DFT results

With GGA-PBEsol, we obtain for Ni3Pd3Sb2 (I-4m2) (remark: doubtful) a density of states within about 0.2 eV of the Fermi level of 0.530 states/eV per atom.
Calculations on Ba2TiTaO6 (P4/mmm) with DFT-LDA yield a density of states within about 0.2 eV of the Fermi level of 0.229 states/eV per atom.